| Crystal | Space group | System | Functional | Result |
|---|---|---|---|---|
| PtAu2Cu4 | Cmmm | - | DFT (PBEsol) | density of states within about 0.2 eV of the Fermi level 0.332 states/eV per atom |
| tetragonal Nb₄Ru₅Al | P4/mmm, No. 123 | with the lattice vectors of Mo₄Ru₅Al | TM | density of states within about 0.2 eV of the Fermi level 1.060 states/eV per atom |
| WTaMoNi5 | Cm | - | r2SCAN meta-GGA | density of states within about 0.2 eV of the Fermi level 1.019 states/eV per atom |
| rhombohedral NbSn₂S₆ | R3̄, No. 148 | - | DFT-LDA | density of states within about 0.2 eV of the Fermi level 0.269 states/eV per atom |
| monoclinic NiSe₂ | C2/m, No. 12 | +1.2% (001) biaxial strain | BLYP | density of states within about 0.2 eV of the Fermi level 0.554 states/eV per atom |
| trigonal VTaSiC₃ | P3m1, No. 156 | uniaxial strain ε = -0.5% along [11̄00] | optB88-vdW | density of states within about 0.2 eV of the Fermi level 0.474 states/eV per atom |
| tetragonal Zr₂GeAsTe₂ | P4̄m2, No. 115 | - | rSCAN | density of states within about 0.2 eV of the Fermi level 0.306 states/eV per atom |
| ZrGe2 | I4/mmm | - | HSE06 hybrid DFT | density of states within about 0.2 eV of the Fermi level 0.655 states/eV per atom; mean Fermi velocity 5.978 10⁵ m/s |
| AuBiOS | Cmme | - | DFT-LDA | density of states within about 0.2 eV of the Fermi level 0.043 states/eV per atom |
| HfNb2Cu | P4/mmm | on the lattice of HfZr2Cu | PBEsol+SOC | density of states within about 0.2 eV of the Fermi level 1.170 states/eV per atom |
| tetragonal Nb₅Ru | P4/mmm, No. 123 | +2% (001) biaxial strain | r2SCAN meta-GGA | density of states within about 0.2 eV of the Fermi level 0.754 states/eV per atom; energy relative to the unstrained cell 13.91 meV/atom; mean in-plane stress, positive in tension 6.566 GPa |
| tetragonal V₅Mn₄Cu | P4/mmm, No. 123 | - | HSE06 hybrid DFT | density of states within about 0.2 eV of the Fermi level 0.294 states/eV per atom |
| tetragonal Mo₆AlSi | P4/mmm, No. 123 | - | WC | density of states within about 0.2 eV of the Fermi level 0.853 states/eV per atom |
| hexagonal CuZnAs | P6₃mc, No. 186 | -1.5% (112̄0) biaxial strain | DFT (PBEsol) | density of states within about 0.2 eV of the Fermi level 0.085 states/eV per atom; energy relative to the unstrained cell 3.182 meV/atom; mean in-plane stress, positive in tension -2.004 GPa |
| monoclinic Ir₃PtAl₄ | P2/m, No. 10 | - | DFT-LDA | density of states within about 0.2 eV of the Fermi level 0.349 states/eV per atom |
| PdNiIn4 | P4/mmm | on the lattice of PdAuIn4 | HSE06 hybrid DFT | density of states within about 0.2 eV of the Fermi level 0.356 states/eV per atom |